Calculated properties

t-Hf0.25Zr0.75O2:Al (P42/nmc) with 12.5% Al on the cation sublattice and 3.12% charge-compensating V_O on the O sublattice, stress-free, Zr21Hf7Al4O62 SQS supercell, one configuration by HSE06 on r²SCAN+rVV10 geometries (remark: not checked against measurements; the tetragonal cell is distorted, and is tetragonal only on average) → calculated band gap (counting any defect levels) 5.43 eV
H_i defect in amorphous In-Ge oxide, cation ratio In:Ge = 5:1, averaged over sites, EF = CBM, ½H2 reference by r²SCAN (remark: a learned potential made the glass; not checked against measurements; some of its traps are shallow in r2SCAN, and may ionise in a larger cell) → E^f (q = -1) 0.88 eV
gaseous SnMe3(OSiMe3), name: trimethyl(trimethylsiloxo)tin by binary-encounter-Bethe (BEB) theory on G0W0 levels//ωB97X-D3(BJ) (remark: not checked against measurements) → electron energy at the peak of the ionisation cross section 70 eV
bare α-Al2O3(0001), band of the C-H stretch of CH3 bonded to Si (the higher in wavenumber of 2 such; one mode per cell) at the reacting site after the step SiMe3Cl → SiMe3* + Cl*, 1.4 nm² cell by PBEsol (remark: not checked against measurements; other bonds also changed, which the equation doesn't show; the product may have lower forms) → infrared intensity per cell for polarization perpendicular to the surface 0.4 km/mol
a Si dangling bond (backed by three O) near the interface of SiO2 on Si0.75Ge0.25(110) strained to Si, 4.3 Å into the amorphous SiO2 from interface 2, total charge 0, reaction: Si• + HCl → Si-Cl + H by r²SCAN (remark: one path at one site in one model; an end point may not be fully relaxed; not checked against measurements) → initial-state energy, EIS, with the lone neutral dangling bond and HCl in the gas phase as the energy zero 0.54 eV, EFS − E(DB⁰) − E(HCl, gas) -0.29 eV, reaction energy ΔEr with non-interacting reactants and non-interacting products -0.22 eV
aqueous cleavage of the Si-Si bond of SiH(OSiH3)(SiH3)-SiH3 (a cluster model of silicon's native oxide) by water (helped by NH3), extra explicit waters: 3, etchant: 1 M, mechanism: associative, path: alternative to the lowest found by r²SCAN-D4/SMD//B3LYP-D4 (remark: this method missed its lab check) → activation free energy at 25 °C (largest rise from the reactants or any earlier minimum) 60.4 kJ mol⁻¹
m-hafnium oxide, Cu interstitial defect next to Ca replacing Hf, charge 0, spin 1/2, about C1 symmetry, nucleus: Cu with 4 O at 1.90 to 1.94 Å, 1 Ca at 2.52 Å and 1 Hf at 2.58 Å, part of the defect and with the most spin by r²SCAN on HSE06 geometries (remark: transition-metal guests' couplings missed their lab check; much of the isotropic part may be the PAW potential's error; the orbital term is left out, and may be large) → isotropic hyperfine coupling constant a_iso for ⁶³Cu -346 MHz
cleavage of the Ti–O bond by aqueous OH⁻ in the TiF3-OTi(OH)3 cluster model of TiO2, 3 additional explicit water molecules, 1 M etchant, hydrolysis by ωB97M-V/SMD//B3LYP-D4 (remark: this method missed its lab check; rough, as its top isn't a saddle; the metal has fewer neighbors than in many solids, so may react far more easily than its film; the metal may hold too few waters; ωB97M-V's barriers on metals are below measured ones; forms with a further bridge, which can be much lower, were left out) → activation free energy at 25 °C (largest rise from the reactants or any earlier minimum) 28.0 kJ mol⁻¹, log10 of the reaction rate per bond in 1/s from the Eyring equation at 25 °C with 1 M etchant 7.9
gaseous SbCl2(OSiMe3), name: dichloro(trimethylsiloxo)antimony by ωB97X-D3(BJ) → distance between the central Sb atom and a coordinating Cl atom 2.342 Å, Sb–O distance 1.900 Å, chlorine–antimony–chlorine angle 96 °, angle Cl-Sb-O 98 °
amorphous sp²-bonded BN, reaction B-N + H2S → B-SH + H-N of one molecule with one B-N bond, at one 1.48 Å bond picked for a low transition state and for a low product, with the attacked B bonded to 3 N, and the leaving N to 3 B at angles of 102° and 143° to the bond, in the product by r²SCAN+rVV10 (remark: the glass is a bond-switching model; other bonds change too) → net Bader charge of the boron atom under attack 2.12 e, Bader effective charge of the departing N atom -1.93 e, Bader charge on the S atom of the molecule -0.59 e, Bader charge on the transferred H atom 0.41 e
wurtzite gallium nitride, Sc replacing Ga next to B replacing Ga, charge +1, spin 1/2, about Cs symmetry, nucleus: Ga with 4 N at 1.92 to 1.94 Å, 1.94 Å from the atom with the most spin, mean of 2 alike by r²SCAN on HSE06 geometries → ⁶⁹Ga nuclear quadrupole coupling eQV_zz/h 11.9 MHz, Voronoi spin population of the atom -0.006 electrons
monoclinic As2Se3 (arsenic triselenide) (space group C2/m), Ni interstitial defect by r²SCAN+rVV10 → r_min(Ni–As), charge state q = +2 2.42 Å
diamond cubic silicon (space group Fd-3m), F interstitial defect next to a substitutional Sn atom, overall spin moment 0 μB when the defect charge is +1, 1 μB when it is 0, metastable arrangement when it is +1 by HISS (remark: it has rearranged away from the named sites; one charge is never the lowest (negative U); the pair isn't bound at some charges; such values missed their lab check) → relaxation energy in charge state +1, from the equilibrium geometry of charge state 0 0.16 eV, mean number of phonons emitted (Huang–Rhys factor) on relaxing in charge state +1 from the charge 0 geometry 12, effective mode energy in charge state +1, one-dimensional +1/0 configuration coordinate 13 meV, effective mode energy in charge state 0, one-dimensional +1/0 configuration coordinate 12 meV, free-to-bound emission linewidth at 0 K (hole capture in charge state 0) 0.11 eV
Ga2O3 in the amorphous state, H atom (of a hydroxyl; nearest O at 1.006 and 1.54 Å; its O has Ga at 1.83 Å (which has 4 O), Ga at 1.94 Å (4 O)) at interstitial H (charge +1; as a hydroxyl; nearest metals Ga at 2.3 Å, Ga at 2.4 Å, Ga at 2.4 Å, Ga at 2.5 Å and Ga at 2.9 Å) by r²SCAN (remark: such values missed their lab check, which had only other elements; a learned potential made the glass) → NQCC C_Q for ²H 0.169 MHz, quadrupole asymmetry parameter η 0.19
H2O2-driven aqueous oxidation of the Si-C bond of the cluster SiF3-CH2SiH3, modelling SiC or SiCO, microsolvated by 3 additional H2O, c(etchant) = 1 mol/L, oxidation in multiple steps by ωB97M-V/SMD//B3LYP-D4 (remark: this method missed its lab check; the change with temperature is unreliable; probably too high, as this functional overestimates saddles with a long O-O bond) → activation free energy at 80 °C (largest rise from the reactants or any earlier minimum) 142.9 kJ mol⁻¹, log10 of the reaction rate per bond in 1/s from the Eyring equation at 80 °C with 1 M etchant -8.3
tetragonal WSi2 (tungsten disilicide) (space group I4/mmm), Re replacing Si by PBEsol on r²SCAN geometries (remark: not checked against measurements; may not be converged with the cell's size) → heat of solution of rhenium (references: bulk Re and bulk Si) 4.22 eV
Mo (molybdenum) (space group Im-3m), ordered substitutional alloy with Be occupying 1/16 of the Mo sites, Mo15Be cell in Pm-3m, no net charge, uniaxial-stress tension in [100], other stress components zero by r²SCAN → ε_trans (⊥ load, ⊥ [010]) at ε_axial = +13.8% -4.0 %, ε_trans (⊥ load, ⊥ [010]) at ε_axial = +15% -4.6 %
WSe2 (tungsten diselenide), knocked-on selenium atom, 2H stacking, PKA with 3 bonded W, 150-atom cell, 0 K, lattice from r2SCAN+rVV10, launched along [0.8 -1 0.2 -0.14] (60° from a bonded neighbour), path 1.5 Å from the Se atom 3.0 Å in front, one trajectory with 15.7 eV recoil energy by r²SCAN molecular dynamics → number of selenium vacancies remaining 1, number of tungsten vacancies remaining 0.00, final N_int + N_off-site + N_antisite 1, number of atoms that replaced another atom of the same element 0.00, final PKA displacement 5.0 Å
W (space group Im-3m), Ar on W's site at the ⟨100⟩ edge dislocation, Burgers vector ⟨100⟩, line along ⟨011⟩, glide plane (011), one defect per 8.9 Å of line by RPBE on PBEsol geometries (remark: the same calculation in r2SCAN missed its lab check) → binding energy to the dislocation (positive = attractive) 4.06 eV
the reaction CH3CH2OH* + F* → CH3CH2O* + HF* on Pt(111) by r²SCAN+rVV10//rev-vdW-DF2 (remark: the same calculation in rev-vdW-DF2 missed its lab check; a lower minimum lies just before the saddle; the top lies below the separated reactants or products) → activation energy Ea (reference: reactants adsorbed separately) -0.17 eV
amorphous ternary oxide containing indium and gallium in a mole ratio of 2 to 1, In atom (bonded to 4 O at 1.98 to 2.05 Å), quenched, defect-free, sample ID 6 by LAK on r²SCAN geometries (remark: such values missed their lab check, which had only other elements; a learned potential made the glass; the sign means little, as η is near 1) → quadrupole coupling constant C_Q of ¹¹⁵In 202 MHz
amorphous LaAlO3, reaction La-O + CH3OH → La-OCH3 + H-O of one molecule with one La-O bond, at one 2.45 Å bond picked for a low transition state, with the attacked La bonded to 7 O, and the leaving O to 1 Al and 2 La at angles of 96° and 122° to the bond by PBE0-D3(BJ) on r²SCAN+rVV10 geometries (remark: the same calculation in r2SCAN+rVV10 missed its lab check on reaction energies; a learned potential made the glass; other bonds change too; the search is unsure in glasses with a metal; the molecule falls apart with no barrier; the attacked bond doesn't fully break; includes a lasting rearrangement of the glass) → reaction energy relative to the gas-phase molecule and the pristine glass (negative = exothermic) -0.28 eV
HfZrO4 (HZO) (space group Pc), Sr replacing Hf next to Sr replacing Hf, polar orthorhombic phase, Hf and Zr in alternate (001) planes, charge -2, atom: Sr with 8 O at 2.34 to 3.07 Å, part of the defect by r²SCAN → ground-state Bader charge of Sr 1.60 e
amorphous oxide with a metal composition of In:Ga:Zn = 3:1:2, mean spectrum of 8 random O atoms, defect-free, melt-quenched sample 5, broadened by 1 eV, energy scale aligned to the experimental peak of ZnO by r²SCAN with a full core hole (remark: such values missed their lab check; a learned potential made the glass) → X-ray absorption onset E_onset at the O K edge (0.25 Mb criterion) 531.69 eV, O K-edge XAS centroid (528–548 eV) 538.49 eV, O K-edge XAS peak position (only peak) 534.5 eV
4H-silicon carbide, vanadium replacing Si next to a C-on-Si antisite defect, 4H polytype, charge +1, Cs symmetry, local vibrational mode: the 6th highest of 6 found about its light atoms, mainly a stretch of C-C, in a phonon gap by r²SCAN (remark: the defect has a further local mode, which wasn't calculated) → proportion of the vibrational mode's kinetic energy localised on the carbon neighbour with the greater share among the 2 at 1.67 Å from the defect's carbon 0.39, KE(defect C)/KE(mode) 0.27, E_kin(atom)/E_kin(mode) for one C at 1.66 Å from the defect C 0.07, E_kin(atom)/E_kin(mode) for one C at 1.68 Å from the defect C 0.03, mode localisation by kinetic energy fraction on the more weakly participating of 2 C neighbours 1.67 Å from the defect's C 0.02, angle between the c axis and the displacement of the defect C atom 8 °
monoclinic InGaZnO4 (IGZO) (space group P2/m), W replacing In next to Li replacing Zn, Ga and Zn ordered in rows, charge 0, spin 1, on the In site with 6 O at a mean 2.19 Å, about C1 symmetry by DD-PBE0 on HSE06 geometries (remark: sensitive to the k-mesh) → total spin-up minus spin-down population of the Ga atoms 0.01 electrons, total spin-up minus spin-down population of the In atoms 0.07 electrons, total spin-up minus spin-down population of the Li atoms 0.00 electrons, total spin-up minus spin-down population of the O atoms 0.38 electrons, total spin-up minus spin-down population of the W atoms 1.53 electrons, total spin-up minus spin-down population of the Zn atoms 0.01 electrons
m-zirconia, Ni replacing Zr, charge -1, spin 1/2, about C1 symmetry, nucleus: Zr with 7 O at 2.05 to 2.30 Å, 3.8 Å from the atom with the most spin by HSE06 (remark: hardly checked against measurements for such a metal; the isotropic part is numerically unsure by about 3 MHz; the isotropic part lacks core polarization) → isotropic hyperfine parameter a for zirconium-91 5.62 MHz
tetragonal Ru2Al3 (space group I4/mmm), substrate-free layer, 1.09 nm thick, parallel to the (110) plane, 5-atomic-layer film with current flowing along [1-1-1] at 300 K by PBEsol + non-self-consistent spin-orbit coupling on rescaled r²SCAN geometries (remark: not checked against measurements) → Sharvin conductance per unit width with EF shifted by -0.2 eV 4.36 G₀/nm, Sharvin conductance per unit width with EF shifted by -0.1 eV 4.53 G₀/nm, Sharvin conductance per unit width with EF shifted by +0.1 eV 4.95 G₀/nm, Sharvin conductance per unit width with EF shifted by +0.2 eV 5.20 G₀/nm
rutile tin dioxide (space group P4_2/mnm), Cr replacing Sn, charge +1, spin 1/2, about D2h symmetry, nucleus: Sn with 6 O at 2.05 to 2.15 Å, 3.69 Å from the atom with the most spin, mean of 4 alike by r²SCAN on HSE06 geometries (remark: the ground state is unsure; the isotropic part lacks core polarization) → isotropic ¹¹⁹Sn hyperfine coupling constant A_iso -55.0 MHz, anisotropic ¹¹⁹Sn hyperfine coupling constant b (A∥ = a + 2b) -1.63 MHz
hexagonal Ti5Si3 (pentatitanium trisilicide) (space group P6_3/mcm), Ga replacing Ti, most favorable crystallographically distinct site by r²SCAN (remark: not checked against measurements) → heat of solution of gallium (references: bulk Ga and bulk Ti) 1.82 eV
the reaction HCN* → CH* + N* on Si-terminated TaSi2(10-12) precovered with 7.9 Si per nm², 1.53 nm² cell by harmonic transition-state theory on rev-vdW-DF2 (remark: this method missed its lab check on clean surfaces' barriers; the surface itself rearranges) → log10 kb (s⁻¹ per site, unit coverages) at 300 °C -3.8
amorphous ternary oxide containing gallium and zinc in a mole ratio of 5 to 1, hydroxyl's O at interstitial H (charge +1) by LAK with a full core hole on r²SCAN geometries (remark: such values missed their lab check; a learned potential made the glass; some sites include a lasting rearrangement of the glass) → photon energy at which the O K-edge absorption cross-section rises to 0.25 Mb (mean of 33 sites, 1 eV broadening, calibrated on the experimental ZnO peak) 534.11 eV, onset energy E_onset of the O K absorption edge at 0.25 Mb (smallest of 33 site values, 1 eV broadening, calibrated against the measured ZnO peak) 533.25 eV, highest O K-edge XAS onset energy among 33 sites (at a cross section of 0.25 Mb, broadened by 1 eV, aligned to the experimental ZnO peak) 534.89 eV, standard deviation (1σ) of the O K-edge absorption onset over 33 sites 0.42 eV, mean O K-edge absorption onset over the 24 sites bonded to 2 Ga (cross-section threshold 0.25 Mb, 1 eV broadening, calibrated to the measured ZnO peak) 534.23 eV, ⟨E_onset⟩ of O K-edge XAS over the 3 sites bound to 2 Ga and 1 Zn (σ = 0.25 Mb, 1 eV smearing, energy scale set by the measured ZnO peak) 533.55 eV